Calculated properties

ordered Ga₀.₁₂₅Al₀.₈₇₅N (Cm, #8), Taᵢ defect, alloy with an ordered atomic arrangement; r2SCAN with HSE06 band edges (remark: a lower state may be missing; such peaks were too low in GaN); PL peak position for radiative hole capture by the +1 charge state 1.23 eV
t-ZrO₂, Mgᵢ defect; r2SCAN with HSE06 band edges + a polaron self-interaction correction (remark: a lower state may be missing; such peaks were too low in GaN); PL peak position for radiative hole capture by the +1 charge state 4.11 eV